Relaxed structures from a DFT study of Co on Ge's site at the perfect screw dislocation in Ge (Fd-3m)

They can include metastable forms and reference structures, such as a clean host or a free molecule. Learned potentials proposed many of the starting structures, and made any amorphous part.

The defect in the dipole's cell (CoGe575, net moment 1 μB), relaxed in r2SCAN:
576
Lattice="21.2816 -19.7002 2.0054 20.7081 19.7002 -2.014 0 0 16.0607" pbc="T T T"
Ge 30.175 10.242 -1.012
Ge 27.844 9.46 -0.783
Ge 13.865 6.909 -0.658
Ge 13.868 9.37 -0.724
Ge 25.528 6.183 -0.574
Ge 16.186 10.211 -0.584
Ge 23.177 10.282 -0.575
Ge 25.488 13.584 -0.615
Ge 18.555 6.14 -0.49
Ge 20.871 6.981 -0.484
Ge 20.857 9.443 -0.528
Ge 16.181 12.673 -0.548
Ge 23.166 12.745 -0.52
Ge 18.497 13.511 -0.474
Ge 18.589 3.681 -0.342
Ge 18.469 15.971 -0.333
Ge 20.776 16.823 -0.314
Ge 20.706 19.28 -0.054
Ge 16.451 0.381 -0.029
Ge 40.793 0.405 0.005
Ge 14.192 -0.473 0.053
Ge 28.212 -0.239 0.097
Ge 5.833 0.471 0.086
Ge 25.807 -3.609 0.423
Ge 14.116 -2.938 0.378
Co 30.286 0.691 0.41
Ge 5.713 2.921 0.376
Ge 36.058 3.63 0.396
Ge 33.738 2.784 0.514
Ge 28.138 -2.731 0.598
Ge 8.045 3.673 0.632
Ge 11.826 -6.298 0.746
Ge 11.836 -3.877 0.669
Ge 8.045 6.154 0.736
Ge 30.459 -6.957 0.882
Ge 31.352 6.937 0.857
Ge 31.355 9.406 0.94
Ge 30.462 -9.427 0.958
Ge 10.358 9.426 1.014
Ge 9.473 -6.994 1.079
Ge 10.359 6.957 1.094
Ge 32.767 -6.131 1.224
Ge 29.025 3.689 1.188
Ge 29.021 6.156 1.154
Ge 12.693 10.208 1.235
Ge 32.747 -3.641 1.325
Ge 26.68 10.277 1.271
Ge 26.675 12.749 1.34
Ge 7.063 -2.778 1.436
Ge 12.752 2.801 1.406
Ge 15.05 6.11 1.397
Ge 24.364 7.003 1.446
Ge 17.36 9.405 1.44
Ge 24.351 9.465 1.413
Ge 15.005 13.494 1.446
Ge 22.045 6.167 1.531
Ge 17.37 6.944 1.491
Ge 19.678 10.244 1.479
Ge 19.665 12.704 1.527
Ge 21.98 13.545 1.513
Ge 4.748 -3.645 1.559
Ge 35.088 -2.919 1.591
Ge 26.714 2.891 1.577
Ge 15.071 3.647 1.552
Ge 10.754 -0.568 1.678
Ge 19.766 2.859 1.701
Ge 22.074 3.705 1.673
Ge 21.946 16.004 1.662
Ge 34.934 -0.469 1.892
Ge 26.701 0.429 1.918
Ge 17.547 -0.451 2.04
Ge 24.425 -0.399 1.989
Ge 2.282 0.438 1.988
Ge 12.971 0.371 1.967
Ge 19.85 0.403 1.986
Ge 37.267 0.377 1.99
Ge 6.972 -0.342 2.115
Ge 20.032 -16.838 2.276
Ge 22.339 -15.985 2.298
Ge 22.249 -3.694 2.309
Ge 17.598 -2.91 2.284
Ge 22.32 -13.524 2.437
Ge 19.961 -6.997 2.444
Ge 15.289 -3.756 2.387
Ge 24.556 -2.843 2.357
Ge 37.244 2.827 2.352
Ge 4.54 3.741 2.389
Ge 17.655 -12.763 2.477
Ge 24.634 -12.682 2.514
Ge 17.65 -10.301 2.531
Ge 24.637 -10.219 2.55
Ge 19.968 -9.458 2.488
Ge 15.3 -6.216 2.526
Ge 22.275 -6.152 2.457
Ge 15.335 -13.604 2.568
Ge 26.964 -6.912 2.63
Ge 10.624 -2.895 2.616
Ge 32.519 3.611 2.643
Ge 12.981 -9.51 2.732
Ge 26.952 -9.372 2.692
Ge 12.986 -7.055 2.74
Ge 29.328 -3.641 2.715
Ge 29.299 -6.114 2.833
Ge 9.2 3.009 2.766
Ge 32.536 6.083 2.795
Ge 30.09 0.426 2.859
Ge 9.101 0.598 3.05
Ge 30.176 10.248 3.004
Ge 33.972 -7.035 3.231
Ge 8.299 -6.136 3.158
Ge 30.184 2.861 3.158
Ge 11.548 6.118 3.173
Ge 27.868 6.957 3.232
Ge 27.854 9.434 3.239
Ge 8.313 -3.659 3.281
Ge 11.552 3.645 3.317
Ge 13.861 9.405 3.296
Ge 31.632 -2.875 3.391
Ge 25.533 6.185 3.445
Ge 13.871 6.937 3.363
Ge 16.187 10.219 3.431
Ge 23.172 10.274 3.437
Ge 25.482 13.572 3.387
Ge 18.547 6.133 3.522
Ge 20.864 6.974 3.527
Ge 20.853 9.436 3.484
Ge 16.175 12.68 3.466
Ge 23.162 12.736 3.491
Ge 18.491 13.519 3.542
Ge 36.268 -3.746 3.592
Ge 3.542 -2.84 3.628
Ge 16.264 2.821 3.619
Ge 25.555 3.727 3.58
Ge 38.578 -2.907 3.695
Ge 23.247 2.889 3.701
Ge 18.577 3.67 3.669
Ge 18.464 15.98 3.684
Ge 20.77 16.827 3.706
Ge 38.516 -0.448 3.939
Ge 27.982 -0.343 3.923
Ge 3.375 -0.394 3.985
Ge 21.024 -0.419 4.02
Ge 16.312 0.373 3.994
Ge 23.314 0.434 3.985
Ge 33.939 0.359 4.044
Ge 40.821 0.402 3.991
Ge 20.687 19.282 3.989
Ge 13.991 -0.489 4.102
Ge 5.634 0.458 4.066
Ge 23.517 -16.807 4.278
Ge 18.852 -16.029 4.318
Ge 18.77 -3.729 4.307
Ge 21.078 -2.876 4.285
Ge 18.792 -6.189 4.445
Ge 25.75 -3.645 4.433
Ge 14.112 -2.939 4.391
Ge 31.717 -0.557 4.37
Ge 5.71 2.923 4.392
Ge 36.055 3.641 4.425
Ge 18.831 -13.567 4.463
Ge 25.807 -13.5 4.524
Ge 21.147 -12.722 4.454
Ge 21.141 -10.26 4.499
Ge 23.459 -9.417 4.542
Ge 16.476 -7.031 4.521
Ge 23.455 -6.955 4.491
Ge 14.156 -12.799 4.623
Ge 16.476 -9.493 4.554
Ge 25.772 -6.111 4.591
Ge 11.779 -3.693 4.644
Ge 28.059 -2.78 4.561
Ge 33.736 2.794 4.559
Ge 28.127 -12.683 4.7
Ge 14.161 -10.341 4.691
Ge 28.129 -10.225 4.716
Ge 11.78 -6.175 4.747
Ge 7.989 3.86 4.687
Ge 8 6.281 4.767
Ge 30.469 -6.984 4.903
Ge 31.355 6.937 4.868
Ge 30.458 -9.445 4.973
Ge 10.364 9.43 5.033
Ge 31.355 9.405 4.951
Ge 9.466 -6.981 5.102
Ge 10.355 6.969 5.104
Ge 32.824 -6.299 5.239
Ge 29.045 6.114 5.211
Ge 32.834 -3.882 5.318
Ge 29.057 3.631 5.286
Ge 12.694 10.208 5.287
Ge 26.668 10.29 5.271
Ge 7.071 -2.819 5.418
Ge 15.048 6.097 5.412
Ge 24.347 9.464 5.427
Ge 26.661 12.752 5.35
Ge 12.764 2.762 5.454
Ge 22.04 6.168 5.542
Ge 17.369 6.939 5.507
Ge 24.357 7.003 5.459
Ge 17.359 9.403 5.454
Ge 19.68 10.243 5.494
Ge 19.668 12.706 5.539
Ge 15.013 13.486 5.475
Ge 21.986 13.549 5.526
Ge 4.753 -3.665 5.561
Ge 35.107 -2.938 5.613
Ge 26.72 2.908 5.598
Ge 15.08 3.627 5.572
Ge 9.068 0.551 5.694
Ge 19.758 2.859 5.711
Ge 22.065 3.708 5.683
Ge 21.954 16.011 5.674
Ge 35.178 -0.474 5.947
Ge 26.82 0.458 5.919
Ge 17.544 -0.455 6.003
Ge 6.851 -0.39 5.981
Ge 24.508 -0.39 6.017
Ge 19.83 0.403 5.972
Ge 37.435 0.375 6.017
Ge 12.856 0.326 6.133
Ge 2.281 0.435 6.055
Ge 20.04 -16.843 6.285
Ge 22.347 -15.994 6.308
Ge 22.251 -3.687 6.33
Ge 17.59 -2.911 6.289
Ge 22.325 -13.533 6.45
Ge 15.285 -3.76 6.404
Ge 24.561 -2.838 6.383
Ge 37.271 2.821 6.358
Ge 4.538 3.741 6.402
Ge 17.655 -12.757 6.495
Ge 24.64 -12.691 6.529
Ge 17.65 -10.296 6.548
Ge 19.968 -9.454 6.506
Ge 19.961 -6.993 6.464
Ge 15.3 -6.22 6.532
Ge 22.277 -6.149 6.474
Ge 15.337 -13.599 6.594
Ge 24.633 -10.231 6.564
Ge 26.951 -6.95 6.636
Ge 9.199 2.876 6.634
Ge 12.977 -9.503 6.716
Ge 26.958 -9.415 6.701
Ge 12.978 -7.041 6.704
Ge 29.268 -3.664 6.689
Ge 32.506 3.628 6.693
Ge 29.275 -6.133 6.834
Ge 10.627 -3.023 6.777
Ge 32.524 6.104 6.818
Ge 31.731 -0.627 6.975
Ge 30.175 10.245 7.015
Ge 10.725 -0.613 7.064
Ge 8.279 -6.135 7.179
Ge 31.623 -3.037 7.241
Ge 11.528 6.111 7.181
Ge 27.842 7.015 7.218
Ge 27.841 9.468 7.237
Ge 33.977 -7.037 7.308
Ge 8.275 -3.663 7.327
Ge 30.19 2.861 7.334
Ge 11.51 3.636 7.302
Ge 13.868 9.368 7.314
Ge 13.865 6.908 7.377
Ge 16.186 10.209 7.45
Ge 25.49 13.58 7.41
Ge 18.557 6.14 7.539
Ge 25.527 6.19 7.457
Ge 20.873 6.98 7.546
Ge 20.858 9.442 7.501
Ge 23.178 10.281 7.453
Ge 16.181 12.671 7.488
Ge 23.166 12.745 7.509
Ge 36.277 -3.756 7.613
Ge 3.561 -2.843 7.635
Ge 16.285 2.828 7.646
Ge 25.542 3.732 7.598
Ge 18.496 13.51 7.56
Ge 38.58 -2.909 7.724
Ge 23.233 2.892 7.71
Ge 18.591 3.68 7.689
Ge 18.469 15.97 7.703
Ge 20.775 16.823 7.72
Ge 33.85 0.315 7.906
Ge 38.53 -0.455 8.013
Ge 3.508 -0.393 8.011
Ge 20.983 -0.419 8.019
Ge 27.847 -0.39 8.044
Ge 16.457 0.381 8.003
Ge 23.28 0.434 7.968
Ge 40.809 0.405 8.037
Ge 20.7 19.279 7.989
Ge 14.196 -0.472 8.084
Ge 5.829 0.471 8.117
Ge 23.513 -16.805 8.303
Ge 18.867 -16.022 8.328
Ge 18.759 -3.724 8.32
Ge 21.065 -2.875 8.298
Ge 30.063 0.548 8.306
Ge 14.118 -2.937 8.408
Ge 5.711 2.921 8.407
Ge 36.07 3.623 8.425
Ge 18.839 -13.563 8.475
Ge 25.809 -13.5 8.549
Ge 21.153 -12.72 8.465
Ge 21.144 -10.26 8.512
Ge 16.467 -7.029 8.538
Ge 23.454 -6.958 8.506
Ge 18.782 -6.185 8.46
Ge 25.753 -3.66 8.45
Ge 33.757 2.757 8.544
Ge 14.147 -12.779 8.641
Ge 16.472 -9.49 8.571
Ge 23.46 -9.418 8.556
Ge 25.773 -6.122 8.602
Ge 28.071 -2.817 8.601
Ge 14.146 -10.31 8.704
Ge 11.837 -3.876 8.698
Ge 8.044 3.673 8.663
Ge 28.121 -12.663 8.766
Ge 28.126 -10.209 8.762
Ge 11.827 -6.297 8.776
Ge 8.044 6.154 8.768
Ge 30.461 -6.968 8.912
Ge 31.355 6.966 8.894
Ge 30.462 -9.435 8.989
Ge 10.358 9.425 9.048
Ge 31.361 9.428 8.972
Ge 9.473 -6.992 9.107
Ge 10.359 6.956 9.126
Ge 29 6.274 9.216
Ge 32.779 -6.173 9.265
Ge 28.992 3.854 9.279
Ge 12.692 10.204 9.277
Ge 26.68 10.283 9.298
Ge 32.773 -3.7 9.366
Ge 12.753 2.8 9.438
Ge 15.051 6.109 9.431
Ge 24.352 9.469 9.444
Ge 26.675 12.753 9.367
Ge 7.063 -2.778 9.465
Ge 17.372 6.943 9.522
Ge 24.363 7.008 9.477
Ge 17.362 9.404 9.472
Ge 19.68 10.242 9.51
Ge 15.005 13.49 9.485
Ge 21.982 13.544 9.543
Ge 4.748 -3.648 9.587
Ge 35.102 -2.937 9.625
Ge 26.714 2.921 9.608
Ge 15.072 3.646 9.584
Ge 22.046 6.167 9.562
Ge 19.667 12.703 9.559
Ge 10.756 -0.568 9.707
Ge 19.768 2.859 9.734
Ge 22.075 3.706 9.708
Ge 21.946 16.003 9.694
Ge 34.991 -0.488 9.931
Ge 24.385 -0.392 10.036
Ge 2.278 0.437 10.025
Ge 12.973 0.372 9.998
Ge 19.856 0.405 10.029
Ge 37.303 0.373 10.025
Ge 26.643 0.459 9.963
Ge 17.552 -0.449 10.077
Ge 6.97 -0.342 10.145
Ge 20.039 -16.839 10.304
Ge 22.344 -15.984 10.327
Ge 22.243 -3.693 10.342
Ge 17.601 -2.908 10.317
Ge 15.292 -3.752 10.418
Ge 24.548 -2.839 10.39
Ge 37.26 2.825 10.38
Ge 4.54 3.741 10.421
Ge 22.321 -13.524 10.467
Ge 17.656 -12.764 10.507
Ge 24.635 -12.682 10.545
Ge 19.967 -9.458 10.519
Ge 19.958 -6.997 10.475
Ge 22.272 -6.152 10.487
Ge 15.336 -13.608 10.596
Ge 17.649 -10.302 10.561
Ge 24.635 -10.22 10.581
Ge 15.303 -6.211 10.557
Ge 10.625 -2.894 10.645
Ge 26.951 -9.375 10.723
Ge 26.957 -6.916 10.659
Ge 29.306 -3.644 10.735
Ge 32.554 3.64 10.672
Ge 12.987 -9.498 10.763
Ge 12.99 -7.046 10.77
Ge 9.199 3.008 10.796
Ge 32.549 6.109 10.822
Ge 29.292 -6.117 10.854
Ge 30.098 0.606 10.915
Ge 30.178 10.263 11.037
Ge 9.101 0.597 11.078
Ge 8.299 -6.133 11.186
Ge 30.198 3.016 11.198
Ge 11.548 6.117 11.204
Ge 33.971 -7.039 11.282
Ge 8.314 -3.658 11.31
Ge 11.551 3.645 11.348
Ge 27.852 7.016 11.292
Ge 13.862 9.403 11.333
Ge 27.847 9.475 11.285
Ge 31.618 -2.874 11.373
Ge 13.872 6.936 11.396
Ge 25.485 13.57 11.419
Ge 25.531 6.198 11.481
Ge 20.855 9.435 11.515
Ge 16.188 10.218 11.464
Ge 23.174 10.274 11.468
Ge 16.176 12.678 11.501
Ge 23.164 12.736 11.522
Ge 36.267 -3.75 11.636
Ge 25.557 3.74 11.62
Ge 18.548 6.132 11.553
Ge 20.865 6.974 11.559
Ge 18.492 13.518 11.575
Ge 38.575 -2.908 11.733
Ge 3.544 -2.843 11.659
Ge 16.265 2.82 11.65
Ge 23.251 2.894 11.738
Ge 18.578 3.67 11.701
Ge 18.462 15.979 11.719
Ge 20.769 16.826 11.738
Ge 27.988 -0.309 11.92
Ge 38.496 -0.452 11.999
Ge 3.375 -0.396 12.018
Ge 16.312 0.373 12.026
Ge 40.807 0.4 12.038
Ge 20.684 19.281 12.026
Ge 13.992 -0.488 12.133
Ge 21.037 -0.412 12.069
Ge 23.332 0.442 12.052
Ge 33.949 0.369 12.051
Ge 5.634 0.458 12.098
Ge 23.517 -16.808 12.31
Ge 18.863 -16.027 12.346
Ge 18.776 -3.724 12.341
Ge 21.084 -2.87 12.322
Ge 31.722 -0.55 12.299
Ge 14.114 -2.937 12.422
Ge 5.71 2.923 12.424
Ge 36.074 3.647 12.447
Ge 18.835 -13.565 12.492
Ge 21.15 -12.718 12.485
Ge 21.144 -10.255 12.529
Ge 23.459 -6.946 12.521
Ge 18.797 -6.184 12.477
Ge 25.755 -3.627 12.463
Ge 25.807 -13.499 12.556
Ge 16.483 -9.486 12.585
Ge 23.463 -9.411 12.573
Ge 16.481 -7.024 12.552
Ge 25.777 -6.097 12.62
Ge 28.068 -2.756 12.587
Ge 33.761 2.805 12.584
Ge 14.168 -12.785 12.65
Ge 28.127 -12.681 12.731
Ge 14.168 -10.329 12.72
Ge 28.129 -10.222 12.747
Ge 11.78 -3.688 12.675
Ge 7.989 3.861 12.718
Ge 11.783 -6.168 12.778
Ge 8.001 6.282 12.798
Ge 30.461 -6.974 12.933
Ge 31.367 6.954 12.899
Ge 30.457 -9.438 13.004
Ge 31.361 9.419 12.981
Ge 9.467 -6.97 13.134
Ge 10.355 6.973 13.134
Ge 10.362 9.436 13.063
Ge 29.052 6.155 13.245
Ge 32.805 -6.264 13.273
Ge 32.801 -3.833 13.347
Ge 29.077 3.681 13.334
Ge 12.689 10.223 13.314
Ge 26.665 10.3 13.319
Ge 7.073 -2.819 13.448
Ge 15.049 6.094 13.443
Ge 26.66 12.76 13.39
Ge 12.763 2.761 13.484
Ge 17.369 6.938 13.538
Ge 24.353 7.006 13.495
Ge 17.361 9.402 13.485
Ge 24.346 9.467 13.461
Ge 19.681 10.242 13.524
Ge 15.007 13.493 13.504
Ge 4.755 -3.667 13.592
Ge 35.086 -2.928 13.646
Ge 26.744 2.913 13.622
Ge 15.08 3.625 13.603
Ge 22.037 6.17 13.575
Ge 19.67 12.705 13.569
Ge 21.988 13.548 13.556
Ge 9.069 0.55 13.722
Ge 19.758 2.861 13.743
Ge 22.065 3.711 13.717
Ge 21.957 16.01 13.704
Ge 17.544 -0.453 14.037
Ge 35.081 -0.471 14.019
Ge 6.853 -0.39 14.011
Ge 19.829 0.405 14.009
Ge 26.958 0.483 14.023
Ge 24.599 -0.362 14.07
Ge 2.28 0.434 14.088
Ge 37.367 0.372 14.072
Ge 12.853 0.325 14.163
Ge 20.039 -16.843 14.319
Ge 22.346 -15.995 14.341
Ge 17.592 -2.909 14.321
Ge 15.286 -3.757 14.436
Ge 22.272 -3.671 14.364
Ge 24.588 -2.813 14.424
Ge 37.262 2.823 14.395
Ge 4.538 3.741 14.433
Ge 22.326 -13.532 14.481
Ge 17.661 -12.752 14.525
Ge 19.974 -9.446 14.538
Ge 19.971 -6.984 14.496
Ge 22.289 -6.135 14.507
Ge 15.344 -13.592 14.621
Ge 24.64 -12.689 14.56
Ge 17.656 -10.29 14.578
Ge 24.635 -10.227 14.595
Ge 15.303 -6.216 14.563
Ge 12.982 -9.495 14.746
Ge 26.958 -9.409 14.732
Ge 12.981 -7.035 14.735
Ge 26.951 -6.941 14.667
Ge 29.258 -3.648 14.729
Ge 9.2 2.876 14.664
Ge 32.508 3.627 14.687
Ge 10.627 -3.022 14.808
Ge 32.531 6.102 14.841
Ge 29.269 -6.122 14.866
Ge 31.438 -0.485 14.92
Ge 10.723 -0.612 15.095
Ge 8.279 -6.132 15.213
Ge 30.24 2.653 15.232
Ge 11.528 6.112 15.21
Ge 33.966 -7.015 15.336
Ge 31.583 -2.929 15.253
Ge 11.511 3.637 15.331
Ge 27.847 7.002 15.264
Ge 8.275 -3.661 15.36
Ge 36.263 -3.749 15.644
Ge 25.552 3.724 15.627
Ge 3.563 -2.843 15.664
Ge 16.283 2.828 15.676
Ge 23.24 2.893 15.739
Ge 38.57 -2.907 15.755
Ge 38.505 -0.452 16.046
Ge 3.514 -0.394 16.039
Ge 21 -0.416 16.046
Ge 33.678 0.344 15.981
Ge 23.306 0.435 15.996
Ge 23.512 -16.806 16.335
Ge 21.072 -2.871 16.329
Ge 18.862 -16.023 16.36
Ge 18.764 -3.721 16.35
Ge 18.839 -13.562 16.506
Ge 21.154 -12.715 16.496
Ge 21.151 -10.252 16.543
Ge 23.473 -6.936 16.538
Ge 18.785 -6.183 16.491
Ge 25.809 -13.499 16.58
Ge 16.475 -9.489 16.601
Ge 23.47 -9.404 16.586
Ge 16.469 -7.027 16.568
Ge 25.798 -6.087 16.634
Ge 14.153 -12.778 16.669
Ge 14.148 -10.309 16.733
Ge 28.122 -12.66 16.796
Ge 28.127 -10.205 16.792
